DFT results

## monoclinic Nb2LaO6 (No. 12)
r²SCAN results
volume per atom: 14.2 Å³ per atom

## tetragonal CuSr2 (No. 139)
PBEsol results
heat of formation: 0.06 eV per atom

## tetragonal Ir4Ru (No. 87), (110) slab, film 12.8 angstroms in thickness
HSE06 results
computed band gap E_g: 0.00 eV

## Nb3Ni5Sb5 (C2), (100) surface, 4.6 Å film
PBEsol results
surface energy: 1.65 J m-2

## Zr2ScMg, (110)-oriented film, approximately 9 Å thick, with Cd on the outermost Mg sites
vdW-DF2 results
WF: 3.07 eV

## orthorhombic Co4Ir2AlTi (No. 25)
PBEsol results
magnetic moment per atom: 0.31 μ_B/atom

## trigonal MoNbSe3Te (No. 164), As-on-Se substitution (site 3 of 3), 1 out of 18
r²SCAN+rVV10 results
energy of substitution: 1.43 eV

## triclinic SnZn2SiAs4 (No. 1)
PET-OMat-S (machine-learned potential) results
bulk modulus K: 55 GPa

## rhombohedral InAgSe2 (No. 166), Sr-on-In substitution, 1 out of 7
SevenNet-l3i5 (machine-learned potential) results
energy of substitution: -2.75 eV

## monoclinic Ga7As5Sb2 (No. 8), S-on-Sb substitution (site 1 of 2), 1 out of 6
r²SCAN+SOC results
remark: doubtful: it includes the strain energy of another functional's geometry
energy of substitution: -0.33 eV

## orthorhombic AgSrBa2 (No. 62), (100) slab, film 4.2 angstroms in thickness
HSE06 results
near-Fermi-level density of states (DOS, window half-width ≈ 0.2 eV): 0.985 states/eV per atom

## trigonal W3V2C2N3 (No. 156), Sb-on-W substitution (site 3 of 3), 1 out of 12
HSE06 results
near-Fermi-level density of states (DOS, window half-width ≈ 0.4 eV): 0.176 states/eV per atom